First-principles data

According to r2SCAN+SOC, Li substituting for Pd in Nb2Pd4InGa (Pmmm) (1 in 16) (remark: doubtful: it includes the strain energy of another functional's geometry) has a substitution energy of 0.85 eV.

At the GGA-PBEsol level, the In$_{Hg}$ defect (site 1 of 3) in Hg5 Te7 Zn2 (F222, no. 22) (substituted fraction x = 1/10) (remark: doubtful: it relaxed to a cell whose proportions differ from the given one's by over 8%) shows a substitution energy of 0.16 eV.

At the GGA-PBEsol level, the Li$_{Au}$ defect in Au1 Ni2 Sn4 (R$\bar{3}$m, no. 166) (substituted fraction x = 1/4) shows a substitution energy of 0.12 eV.

At the AM05 level, the Mn$_{Au}$ defect in Au2 Nb3 (I4/mmm, no. 139) (substituted fraction x = 1/10) (remark: doubtful: it includes the strain energy of another functional's geometry) shows a substitution energy of 1.10 eV.

According to MS-B86bl, the Sb$_{Se}$ defect (site 3 of 4) in Nb2 Re1 Se8 W1 (Pmm2, no. 25) (substituted fraction x = 1/16) (remark: doubtful: it includes the strain energy of another functional's geometry) has a substitution energy of 0.68 eV.

According to r2SCAN+SOC, the Ge$_{Ga}$ defect in As3 Ga3 Sc10 (P$\bar{6}$2m, no. 189) (substituted fraction x = 1/6) (remark: doubtful: it includes the strain energy of another functional's geometry) has a substitution energy of -0.80 eV.

At the SevenNet-0 (machine-learned potential) level, Ga substituting for B (7-fold site) in FeB4 (P63/mmc) (1 in 32) shows a substitution energy of 2.04 eV.

At the HSE06 hybrid DFT level, the Sn$_{Sb}$ defect in La6 Rh1 Sb2 (P31m, no. 157) (substituted fraction x = 1/6) (remark: doubtful: it includes the strain energy of another functional's geometry) shows a substitution energy of 1.05 eV.

At the r2SCAN meta-GGA level, the Ga$_{Pd}$ defect (11-fold site) in Ge1 Pd2 (P31m, no. 157) (substituted fraction x = 1/18) shows a substitution energy of 0.86 eV.

At the SOGGA level, As substituting for Se (site 3 of 3) in Zr2TiSe3Te3 (P3m1) (1 in 12) (remark: doubtful: it includes the strain energy of another functional's geometry) shows a substitution energy of 1.59 eV.

According to r2SCAN+D3(BJ), the Ba$_{Sr}$ defect in Au4 Sn1 Sr1 (F$\bar{4}$3m, no. 216) (substituted fraction x = 1/4) (remark: doubtful: it includes the strain energy of another functional's geometry) has a substitution energy of 0.27 eV.

According to HSE06 hybrid DFT, the Nb$_{Bi}$ defect (next to 3 S) in sulphotsumoite (Bi$_3$Te$_2$S) (substituted fraction x = 1/18) (remark: doubtful: it includes the strain energy of another functional's geometry) has a substitution energy of -0.52 eV.

At the GGA-PBEsol level, the Ba$_{La}$ defect in Ge1 La1 O5 Sc1 (C2/c, no. 15) (substituted fraction x = 1/4) shows a substitution energy of 3.74 eV.

According to GGA-PBEsol, the Sb$_{Te}$ defect in silver bismuth telluride (R$\bar{3}$m, no. 166) (substituted fraction x = 1/14) has a substitution energy of 0.59 eV.

At the r2SCAN meta-GGA level, the Al$_{Ge}$ defect in Ge1 Hf1 Ru2 (Fm$\bar{3}$m, no. 225) (substituted fraction x = 1/8) shows a substitution energy of -0.85 eV.

At the optB88-vdW level, the Sb$_{Rh}$ defect in Rh3 V1 (Pm$\bar{3}$m, no. 221) (substituted fraction x = 1/24) (remark: doubtful: it includes the strain energy of another functional's geometry) shows a substitution energy of 0.45 eV.

At the GGA-PBEsol level, the Nb$_{Ta}$ defect (11-fold site) in B1 Ru1 Ta1 (Pmma, no. 51) (substituted fraction x = 1/12) (remark: doubtful: the cells may differ in a second way, such as a distortion that only some of them made, so their differences needn't come from the stated change) shows a substitution energy of 0.07 eV.

According to GGA-PBEsol, the Sn$_{Al}$ defect (site 3 of 4) in Al8 Hf3 Sc1 (P3m1, no. 156) (substituted fraction x = 1/24) has a substitution energy of 0.73 eV.

According to GGA-PBEsol, the Cd$_{In}$ defect in In1 Ti3 (Pm$\bar{3}$n, no. 223) (substituted fraction x = 1/8) has a substitution energy of 0.52 eV.

According to vdW-DF3-opt1, Pd substituting for P in Ag3PSe4 (Pmn21) (1 in 4) (remark: doubtful: it includes the strain energy of another functional's geometry) has a substitution energy of 0.97 eV.

According to r2SCAN+D3(BJ)-ATM, N substituting for O (site 1 of 4) in HfVSi2O7 (C2) (1 in 21) has a substitution energy of 3.53 eV.

According to rMS-RPBEl, the Ir$_{Te}$ defect (6-fold site) in rhombohedral arsenic telluride (substituted fraction x = 1/21) (remark: doubtful: it includes the strain energy of another functional's geometry) has a substitution energy of 1.25 eV.

At the rev-vdW-DF2 level, the Zn$_{Ga}$ defect (site 3 of 6) in Ga6 S3 Se2 Te1 (P3m1, no. 156) (substituted fraction x = 1/18) shows a substitution energy of 0.44 eV.

According to MACE-MPA-0 (machine-learned potential), the Mo$_{Nb}$ defect (next to 2 As and 4 P) in As1 Nb1 P1 Ta1 (P1, no. 1) (substituted fraction x = 1/12) has a substitution energy of 0.97 eV.